First-principles data

Calculations on the band of the Si-O stretch of O bonded to Hf and Si (mixed with the Hf-O stretch of O bonded to Hf and Si; one mode per cell) at the reacting site before the step O-HfCl3* + H2S → O-HfCl2(SH)* + HCl (earlier: HfCl4 binds at O-H and loses Cl as HCl) on α-cristobalite SiO2(101) with 4.9 single silanols per nm² (1.6 nm² cell) with GGA-PBEsol yield a mean length of the bonds involved in the stretch of 1.629 Å.